Computed values

ordered Sn0.5Si0.5O2 [Cmmm], vanadium atom occupying a Sn lattice site, 1/4 substitution | PBEsol+SOC | net spin magnetization integrated over the cell: 1 μ_B | largest single-site spin moment (m_max): 0.970 μ_B | maximum absolute site-resolved orbital moment m_orb: 0.046 μ_B
HgZn7SeTe7 [Pm], Sb atom occupying a Te lattice site (site 3 of 7), 1/14 substitution | DFT (LDA) (remark: doubtful) | net spin magnetization integrated over the cell: 0.300 μ_B | largest single-site spin moment (m_max): 0.088 μ_B
RbAgZnSe2 [C2/m], Pb atom occupying an Ag lattice site, 1/6 substitution | vdW-DF-cx | net spin magnetization integrated over the cell: 0.999 μ_B | largest single-site spin moment (m_max): 0.400 μ_B
Mg2ScNbO6 [R3], Hf atom occupying a Nb lattice site, 1/4 substitution | TM | net spin magnetization integrated over the cell: 1 μ_B | largest single-site spin moment (m_max): 0.141 μ_B